ZrNbO3N (P21); DFT-r2SCAN; incompressibility 214 GPa
Mo₂MgB₂ (Cmmm); DFT-r2SCAN; mass per unit volume 6.63 g cm⁻³; decomposition energy (negative if stable) 154 meV per atom; cohesive energy of the solid 5.34 eV atom⁻¹; DOS(EF) 0.60 per eV per atom
BeCo₂Mo₃C (Fd-3m); DFT-r2SCAN; total magnetic moment per atom 0.00 μB/atom
strontium peroxide (I4/m); DFT-r2SCAN; formation energy from the elements -2.02 eV atom⁻¹; vs measured: SrO2 (tetragonal, I4/mmm): formation enthalpy = -633.5 kJ/mol (298 K)
CsAsTe (I-4); r²SCAN+rVV10; incompressibility 9 GPa
VCuBiO₆ (P1); r²SCAN+rVV10; theoretical bandgap energy 0.11 eV
ScIn5S4 (Pm); r²SCAN+rVV10; formation energy from the elements -0.87 eV atom⁻¹
ordered Cd₀.₅Zn₀.₅Se (I-42d); DFT-r2SCAN; incompressibility 58 GPa